DFT results

HSE06 run on InGaZnO₄ [P2/m], Zn–vacancy complex (Zn_Ga–V_Ga), ordered alloy phase (remark: Zn_Ga–v_Ga(+1) can rearrange into a lower defect; the host may rearrange around Zn_Ga–v_Ga(+1); the host may rearrange around Zn_Ga–v_Ga(0)) finished: E(+/0) - E_VBM = 0.41 eV, donor ionization energy (+/0) = 2.57 eV
r²SCAN with HSE06 band edges run on 2H-SiC, B atom occupying a Si lattice site finished: acceptor ionization energy (0/−) = 0.16 eV, E_CBM - E(0/−) = 3.00 eV; vs observed: SiC (6H, P63mc): defect level above the valence band = 0.698 eV (for B, acceptor); SiC (phase not stated): defect level above the valence band = 300 meV (for B, shallow boron acceptor)